Computed values

With DD-PBE0 on HSE06 geometries, we obtain for a Fe substitutional on Al in sapphire (aluminium oxide) (spin-3/2 center with charge -2 and roughly C3 symmetry) a sum of Al atomic spin populations of 0.00 electrons, a sum of Fe atomic spin populations of 2.83 electrons and a sum of O atomic spin populations of 0.17 electrons.

Calculations on an interstitial C atom in wurtzite aluminium nitride (defect charge +3, electron spin 1/2, point symmetry close to C_3v) with r2SCAN on HSE06 geometries (remark: this charge is never the stable one; a lower, rearranged state exists) yield a sum of Al atomic spin populations of 0.11 electrons, a sum of C atomic spin populations of 0.52 electrons and a sum of N atomic spin populations of 0.38 electrons.